Computed values

adsorbed MoF2 on Mo(110) with preadsorbed C at 10.7 atoms/nm², simulation cell of 1.12 nm² in the surface plane / rev-vdW-DF2 (remark: the surface itself rearranges; the layer rearranges into a higher form than its reference, and a lower one may exist; the layer has a lower arrangement that the search missed; may include a further rebuilding of the surface) / nearest-neighbour distance from adsorbate Mo to surface Mo 2.64 Å / shortest F-Mo distance (adsorbate F, surface Mo) 2.02 Å / maximum Mo-F bond length within the adsorbate 2.35 Å